Calculated properties

crystal & space group & method & result \\
\hline
RbNaPaBr6 & P-31c & r2SCAN+rVV10 shifted to the HSE06 gap & RI (long-wavelength limit) 1.67; ε_∞ 2.77; index of refraction at 589 nm 1.69; double refraction at long wavelengths 0.004; optical birefringence at 589 nm 0.004; ν_d 39 \\
Ba2MgAu6Si & R-3m & r2SCAN & Ba 5d contribution to N(E_F) in states per eV per Ba atom 0.63; Au 5d contribution to N(E_F) in states per eV per Au atom 0.064; Si 3p contribution to N(E_F) in states per eV per Si atom 0.40 \\